| Formula | Space group | Functional | Result |
|---|---|---|---|
| Nb<sub>6</sub>NiRu | Pm-3, No. 200 | r2SCAN meta-GGA | electric field gradient V<sub>zz</sub> at Nb 12.4 ×10²¹ V/m²; Nb-site field-gradient asymmetry parameter 0.46; absolute value of eQV_zz/h at the niobium nucleus 95.8 MHz; highest nuclear quadrupole resonance frequency of niobium 15.7 MHz; electric field gradient V<sub>zz</sub> at Ni 0.00 ×10²¹ V/m²; electric field gradient V<sub>zz</sub> at Ru 0.00 ×10²¹ V/m² |
| AlHf4S8 | F-43m | r2SCAN meta-GGA | Al–S nearest-neighbor distance 2.29 angstrom; Hf–S nearest-neighbor distance 2.50 angstrom |
| IrZn<sub>2</sub>Si | P6<sub>3</sub>/mmc, No. 194 | r2SCAN meta-GGA | calculated SOC-corrected band gap 0.00 eV |
| BiCoF5 | C2/c | r²SCAN+U | cell volume per atom 15.6 Å³ per atom |
| CaMnCuC | P4/nmm, No. 129 | r2SCAN meta-GGA | electric field gradient V<sub>zz</sub> at C 0.63 ×10²¹ V/m²; C-site field-gradient asymmetry parameter 0.00 |
| Sc<sub>4</sub>GaN<sub>2</sub>S | P-6m2, No. 187 | r2SCAN meta-GGA | Fermi-level DOS projected onto Sc 3d orbitals (per eV per Sc atom) 0.65; Fermi-level DOS projected onto Ga 4s orbitals (per eV per Ga atom) 0.026; Fermi-level DOS projected onto Ga 4p orbitals (per eV per Ga atom) 0.32; Fermi-level DOS projected onto N 2p orbitals (per eV per N atom) 0.032; Fermi-level DOS projected onto S 3p orbitals (per eV per S atom) 0.039 |
| RbGaTe | Cmcm, No. 63 | r²SCAN+rVV10 | cell volume per atom 34.1 Å³ per atom |
| AgICl<sub>2</sub> | C2/m, No. 12 | r²SCAN+rVV10 | mean atoms-in-molecules (AIM) charge on Ag 0.65 e; mean atoms-in-molecules (AIM) charge on I 0.34 e; mean atoms-in-molecules (AIM) charge on Cl -0.50 e |